Compound, Space group, Method, Remark, Energy of mixing from Mn2Ni4Au2N and Mn2Co4Au2N in the I4/mmm structure [meV/atom]
Mn₂CoNi₃Au₂N, Fmm2, DFT (r2SCAN), doubtful: it includes the strain energy of another functional's geometry, 10.06